DFT results

| formula | system | functional | remark | Gibbs energy of activation at 25 °C taken as the largest increase from the reactants or any preceding minimum on or off the reaction path [kJ mol⁻¹] | log10 of the Eyring rate constant per bond (s⁻¹) at 25 °C and 1 M etchant |
|---|---|---|---|---|---|
| the aqueous oxidation of the Ge-Si bond of GeH(SiH3)(OH)-SiH3 (a cluster model of SiGe) by HO2⁻ | 3 further explicit waters, etchant at 1 mol/L, multistep oxidation | ωB97M-V/SMD//B3LYP-D4 | this method missed its lab check; ωB97M-V's barriers for Ge and SiGe are far above those from measured etch rates | 37.5 | 6.2 |